r2SCAN meta-GGA gives BV2 (space group I4/mcm) a near-Fermi-level density of states (DOS, window half-width ≈ 0.2 eV) of 0.570 states/eV per atom.

DFT-LDA gives GeMn3 (space group P63/mmc) (12 GPa) a near-Fermi-level density of states (DOS, window half-width ≈ 0.2 eV) of 1.490 states/eV per atom, a DOS spin polarization near E_F of 48.57 % and a highest spin magnetic moment among all atomic sites of 1.065 μ_B. Experimentally, GeMn3 (D0_19, P63/mmc) at ambient pressure has an ordered moment of 2.4 μB (for Mn, 77 K, composition Mn3.4Ge).

v2-sregTM gives ZrGa2-type Al2Ti (strained +2.25% in shear between [001] and [010]) a near-Fermi-level density of states (DOS, window half-width ≈ 0.2 eV) of 0.433 states/eV per atom.

BEEF-vdW predicts that AuNb4 (space group Fmmm) has a near-Fermi-level density of states (DOS, window half-width ≈ 0.2 eV) of 0.924 states/eV per atom.